Computed values

Crystal	Space group	System	measured	Method	Result
Fe3Co4Ni5	Pmm2	-	-	PBEsol	a-axis lattice constant 3.483 Å; unit cell dimension b 3.484 Å; c-axis lattice parameter 10.45 Å; volumetric mass density 9.123 g/cc; average nearest-neighbor distance ⟨d_NN⟩ 2.453 Å; shortest Fe nearest-neighbour distance 2.443 Å
ordered Ga0.75Al0.25N	P3m1	+1% biaxial strain parallel to (0001)	-	PBEsol	a-axis lattice constant 3.196 Å; c-axis lattice parameter 10.23 Å; volumetric mass density 5.360 g/cc; average nearest-neighbor distance ⟨d_NN⟩ 1.935 Å; shortest Ga nearest-neighbour distance 1.949 Å; maximum first-shell bond length around gallium 1.962 Å
BP	P6_3/mmc	-	BP (sphalerite, F-43m): density 2.97 g/cm³ (theoretical (X-ray) density)	rev-vdW-DF2	a-axis lattice constant 3.210 Å; c-axis lattice parameter 7.132 Å; volumetric mass density 2.180 g/cc; average nearest-neighbor distance ⟨d_NN⟩ 1.853 Å; smallest separation between any boron atom and another atom 1.853 Å
In3GaTe2Se2	P3m1	[1-100] axis strained uniaxially by -0.5%	-	PBE+D3(BJ)	a-axis lattice constant 4.090 Å; c-axis lattice parameter 16.91 Å; volumetric mass density 5.590 g/cc; average nearest-neighbor distance ⟨d_NN⟩ 2.674 Å; shortest Ga nearest-neighbour distance 2.605 Å; maximum first-shell bond length around gallium 2.689 Å
delta-WC	-	-	a = 2.9, c = 2.83 Å (hexagonal), density 15.77 g/cm³ (hexagonal, X-ray density)	PBE	a-axis lattice constant 2.924 Å; c-axis lattice parameter 2.849 Å; volumetric mass density 15.41 g/cc; average nearest-neighbor distance ⟨d_NN⟩ 2.209 Å; shortest C nearest-neighbour distance 2.209 Å; maximum first-shell bond length around carbon 2.209 Å
CuPt-ordered InGaP2	R3m	-	-	PBEsol	a-axis lattice constant 3.999 Å; c-axis lattice parameter 19.68 Å; volumetric mass density 4.506 g/cc; average nearest-neighbor distance ⟨d_NN⟩ 2.402 Å
ZrSnPtSe6	R3	-	-	rev-vdW-DF2	a-axis lattice constant 6.516 Å; c-axis lattice parameter 18.22 Å; volumetric mass density 6.536 g/cc; average nearest-neighbor distance ⟨d_NN⟩ 2.588 Å; shortest Sn nearest-neighbour distance 2.720 Å; maximum first-shell bond length around tin 2.751 Å
As3Ga3N4Sb2	P3m1	1 GPa	-	r2SCAN+rVV10	a-axis lattice constant 3.134 Å; c-axis lattice parameter 23.63 Å; volumetric mass density 6.061 g/cc; average nearest-neighbor distance ⟨d_NN⟩ 2.161 Å; shortest Sb nearest-neighbour distance 2.735 Å; maximum first-shell bond length around antimony 3.361 Å